First-principles data

Ca<sub>2</sub>NdO<sub>6</sub>Ta (space group Pc) | HSE06 (remark: 4f levels left out) | calculated smallest direct band-gap energy E<sub>g</sub>,dir 6.13 eV
Ga2O3 (space group Cmc21) | r²SCAN | calculated smallest direct band-gap energy E<sub>g</sub>,dir 3.18 eV [experiment: Ga2O3 (β, C2/m): smallest direct gap 4.9 eV (ARPES)]
AsBaFMn (space group P4/nmm) | HSE06 | calculated smallest direct band-gap energy E<sub>g</sub>,dir 1.86 eV
CaGe(PO4)2 (space group C2/c) | HSE06 | calculated smallest direct band-gap energy E<sub>g</sub>,dir 6.62 eV | calculated E<sub>g</sub>^SOC 6.41 eV
BiGdTe<sub>3</sub> (space group R3m) | HSE06 | calculated smallest direct band-gap energy E<sub>g</sub>,dir 1.42 eV
S<sub>4</sub>SnSr<sub>2</sub> (space group Pnma) | HSE06 | calculated smallest direct band-gap energy E<sub>g</sub>,dir 3.60 eV | calculated E<sub>g</sub>^SOC 3.56 eV | density 3.26 g/cc | energy relative to competing phases -49 meV per atom [experiment: S4SnSr2 (orthorhombic): density 3.76 g/cm³ (calculated from X-ray cell)]
AsBa<sub>4</sub>OSb (space group I4mm) | HSE06 | calculated smallest direct band-gap energy E<sub>g</sub>,dir 1.20 eV
B<sub>2</sub>Er<sub>2</sub>Na<sub>2</sub>O<sub>10</sub>Te (space group P2<sub>1</sub>/c) | HSE06 (remark: 4f levels left out) | calculated smallest direct band-gap energy E<sub>g</sub>,dir 5.10 eV